Simulation summary

amorphous phase of In-Ga-Zn-O with 5:1:3 cation stoichiometry, O atom (bonded to 1 In and 3 Zn; 2.06 Å from the defect) at interstitial H (charge +1; as a hydroxyl; nearest metals Zn at 2.4 Å, Zn at 2.5 Å, Zn at 2.5 Å, In at 2.6 Å and In at 2.7 Å)
functional: HSE06 on r²SCAN geometries
remark: such values missed their lab check; a learned potential made the glass; the structure isn't a minimum in HSE06; includes a lasting rearrangement of the glass
¹⁷O quadrupole coupling C_Q (eQV_zz/h): 2.75 MHz